DFT results

DFT (r2SCAN) predicts that BiInIrO6 (P-31c) has an O c-axis RMS displacement at 298 K of 0.107 Å and a square root of the mean-square displacement (MSD) of O along an axis normal to c at 298 K of 0.092 Å.